First-principles data

When molybdenum diboride [P6_3/mmc] is calculated with DFT-PBE, the density of states within about 0.4 eV of the Fermi level is 0.276 states/eV per atom.

When Pt3NiGe2Si2 [Pm] (under uniaxial strain of +2.4% in the [001] direction) is calculated with DFT-PBEsol, the density of states within about 0.4 eV of the Fermi level is 0.307 states/eV per atom, the energy relative to the unstrained cell is 3.825 meV/atom and the uniaxial stress, positive in tension is 3.293 GPa.

When γ′-tetrairon mononitride (spin polarisation off) is calculated with rSCAN, the density of states within about 0.4 eV of the Fermi level is 2.101 states/eV per atom.

When Sc2CuGa8 [P4/mmm] is calculated with DFT-PBEsol, the density of states within about 0.4 eV of the Fermi level is 0.375 states/eV per atom.

We ran PBE+D3(BJ) on NbWSn2S8 [Cm] (under uniaxial strain of +1% in the [100] direction) and found that its density of states within about 0.4 eV of the Fermi level is 0.366 states/eV per atom, its energy relative to the unstrained cell is 0.055 meV/atom and its uniaxial stress, positive in tension is 0.250 GPa.

We ran RPBE on Nb3AlC2 [P6_3/mmc] and found that its density of states within about 0.4 eV of the Fermi level is 0.286 states/eV per atom.

We ran DFT-PBEsol on NbWMo2S8 [Pmm2] (remark: doubtful) and found that its density of states within about 0.4 eV of the Fermi level is 0.238 states/eV per atom.

We ran DFT (LDA) on SnGeGaSb3Te8 [Pm] and found that its density of states within about 0.4 eV of the Fermi level is 0.401 states/eV per atom.

When Zr8C3N5 [C2/m] (C2/m-ordered, unlike-pair fraction 46%) is calculated with r2SCAN+rVV10, the density of states within about 0.4 eV of the Fermi level is 0.260 states/eV per atom and the energy relative to the Cm order is -6.317 meV/atom.

When Mn5Pd [P-3m1] (same cell size and shape as Co5Pd) is calculated with DFT-PBE (remark: doubtful), the density of states within about 0.4 eV of the Fermi level is 1.367 states/eV per atom.

We ran DFT (r2SCAN) on V3AgZn8 [P4/mmm] and found that its density of states within about 0.4 eV of the Fermi level is 0.447 states/eV per atom, its spin polarisation near the Fermi level is -49.14 % and its largest spin moment on one atom is 1.937 μB.

When TaMo2N3 [P-3m1] is calculated with DFT (r2SCAN), the density of states within about 0.4 eV of the Fermi level is 0.405 states/eV per atom.

We ran DFT (r2SCAN) on SnSi3 [Cm] (same cell size and shape as GeSi3) and found that its density of states within about 0.4 eV of the Fermi level is 0.148 states/eV per atom.

We ran DFT-PBEsol on Fe7Co6Ni [P2/m] and found that its density of states within about 0.4 eV of the Fermi level is 0.855 states/eV per atom, its spin polarisation near the Fermi level is -64.17 % and its largest spin moment on one atom is 2.782 μB.

When Nb5MoN6 [Amm2] is calculated with rev-vdW-DF2, the density of states within about 0.4 eV of the Fermi level is 0.222 states/eV per atom.

When W2MoReS8 [P-6m2] (+1% biaxial strain parallel to (0001)) is calculated with PBE+D3(BJ), the density of states within about 0.4 eV of the Fermi level is 0.263 states/eV per atom, the energy relative to the unstrained cell is 2.189 meV/atom and the mean in-plane stress, positive in tension is 2.012 GPa.

We ran DFT-PBE on La2Ni8InGa [P-6m2] (remark: doubtful: the average over energy may be far from the value at the Fermi level itself, and can even change the other way) and found that its density of states within about 0.4 eV of the Fermi level is 0.710 states/eV per atom.

We ran DFT (r2SCAN) on Hf3CN2 [P6_322] (+0.8% biaxial strain parallel to (0001)) and found that its density of states within about 0.4 eV of the Fermi level is 0.254 states/eV per atom, its energy relative to the unstrained cell is 2.988 meV/atom and its mean in-plane stress, positive in tension is 5.221 GPa.

When Pt10In2CS [Pmmm] (1.5 GPa) is calculated with DFT-PBEsol, the density of states within about 0.4 eV of the Fermi level is 0.394 states/eV per atom.

When HfZr3Se8 [C2/m] (shear strain of +1.8% between the [100] and [010] directions) is calculated with DFT-PBEsol (remark: doubtful), the density of states within about 0.4 eV of the Fermi level is 0.341 states/eV per atom.

When Co2Al5 [P6_3/mmc] (-1.5% biaxial strain parallel to (0001)) is calculated with DFT (r2SCAN), the density of states within about 0.4 eV of the Fermi level is 0.246 states/eV per atom, the energy relative to the unstrained cell is 6.127 meV/atom and the mean in-plane stress, positive in tension is -4.863 GPa.

We ran DFT (LDA) on VPd3 [Fmmm] and found that its density of states within about 0.4 eV of the Fermi level is 0.934 states/eV per atom and its largest spin moment on one atom is 0.709 μB.

We ran r2SCAN+rVV10 on WMoS4 [Pm] and found that its density of states within about 0.4 eV of the Fermi level is 0.282 states/eV per atom.

When WTiS4 [Imma] (15 GPa) is calculated with DFT (r2SCAN) (remark: doubtful: the average over energy may be far from the value at the Fermi level itself, and can even change the other way), the density of states within about 0.4 eV of the Fermi level is 0.420 states/eV per atom.